First-principles data

Compound; Case; Method; Remark; EB(Hf 4f7/2) − EB(substrate Hf 4f7/2) [eV]
amine-functionalized monoclinic HfO2(001) bearing 3.8 bridging NH2 and 3.8 bridging OH groups per square nanometer; "surface Hf atom (bonded to 6 O and N, and to F of the adsorbate; 1.6 Å below the adsorbate-free surface's top heavy atom) beside intact adsorbed MoF6, adsorbate coverage of 0.95 per nm²"; PBEsol ΔSCF on r²SCAN+rVV10 geometries; "its lab check passed, but had no case like this; the surface is metastable, as it has a lower form; at best metastable, as a reacted form is lower; less sure for a transition metal in a compound"; 0.37